An Ir_In center in ZB indium phosphide (in its lowest form at each charge) was studied in HSE06 (remark: the spin is unsure), where its one third of the trace of the isotropic elastic dipole tensor, Tr(P)/3, in the -1 charge state with the Fermi energy at the valence-band edge (positive if the defect expands the lattice) equals -6.6 eV.